First-principles data

Pt12In3Ge [P4/mmm] by DFT-r2SCAN => first-neighbor distance r(Pt–Ge) 2.76 angstrom, shortest Pt–Pt bond length 2.76 angstrom, first-neighbor distance r(Pt–In) 2.82 angstrom
C7H3KN2O6 [No. 15] by r2SCAN+rVV10 => first-neighbor distance r(C–H) 1.08 angstrom, first-neighbor distance r(O–N) 1.22 angstrom, first-neighbor distance r(C–O) 1.25 angstrom, shortest C–C bond length 1.39 angstrom, first-neighbor distance r(K–O) 2.61 angstrom
C7H15ClN2O4 [No. 1] by r2SCAN+rVV10 => first-neighbor distance r(H–N) 1.02 angstrom, first-neighbor distance r(C–H) 1.09 angstrom, first-neighbor distance r(O–Cl) 1.44 angstrom, first-neighbor distance r(C–N) 1.46 angstrom
La3CuAl2O9 [P-3m1] by DFT-r2SCAN => first-neighbor distance r(Al–O) 1.88 angstrom, first-neighbor distance r(Cu–O) 1.95 angstrom, first-neighbor distance r(La–O) 2.67 angstrom
C6H38B2MgN18 [No. 148] by r2SCAN+rVV10 => first-neighbor distance r(N–H) 1.02 angstrom, first-neighbor distance r(B–H) 1.22 angstrom, first-neighbor distance r(C–N) 1.31 angstrom, first-neighbor distance r(Mg–N) 2.21 angstrom
ordered NiGe0.75Si0.25 [No. 11] by DFT-r2SCAN => first-neighbor distance r(Ni–Si) 2.26 angstrom, first-neighbor distance r(Ni–Ge) 2.32 angstrom
RbCaMn2Cl8 [No. 147] by r2SCAN+U+rVV10 => first-neighbor distance r(Mn–Cl) 2.25 angstrom, first-neighbor distance r(Ca–Cl) 2.71 angstrom, first-neighbor distance r(Rb–Cl) 3.59 angstrom
CrSnTaO6 [P-31c] by r2SCAN+U => first-neighbor distance r(Ta–O) 1.99 angstrom, first-neighbor distance r(Cr–O) 2.04 angstrom, first-neighbor distance r(Sn–O) 2.07 angstrom
Rb3Se2S [No. 189] by r2SCAN+rVV10 => shortest S–S bond length 2.13 angstrom, shortest Se–Se bond length 2.41 angstrom, first-neighbor distance r(Rb–S) 3.33 angstrom
KNa2CuBr4 [No. 63] by r2SCAN+rVV10 => first-neighbor distance r(Cu–Br) 2.44 angstrom, first-neighbor distance r(Na–Br) 2.88 angstrom, first-neighbor distance r(K–Br) 3.28 angstrom
Ca2GaBr [P21/m] by r2SCAN+rVV10 => shortest Ga–Ga bond length 2.67 angstrom, first-neighbor distance r(Ca–Ga) 2.99 angstrom, first-neighbor distance r(Ca–Br) 3.12 angstrom
Ba2CuAu3Sn4 [No. 115] by DFT-r2SCAN => first-neighbor distance r(Au–Sn) 2.74 angstrom, first-neighbor distance r(Cu–Sn) 2.74 angstrom, first-neighbor distance r(Ba–Cu) 3.62 angstrom
LaCuSi2 [No. 63] by DFT-r2SCAN => shortest Si–Si bond length 2.39 angstrom, first-neighbor distance r(Cu–Si) 2.42 angstrom, first-neighbor distance r(La–Si) 3.18 angstrom
Ba6Ag2Zn [No. 69] by r2SCAN+rVV10 => first-neighbor distance r(Ba–Ag) 3.45 angstrom, first-neighbor distance r(Ba–Zn) 3.47 angstrom
IrPd3B2 [C2/m] by DFT-r2SCAN => first-neighbor distance r(Ir–B) 2.05 angstrom, first-neighbor distance r(Pd–B) 2.17 angstrom
Pd6S [No. 163] by DFT-r2SCAN => first-neighbor distance r(Pd–S) 2.24 angstrom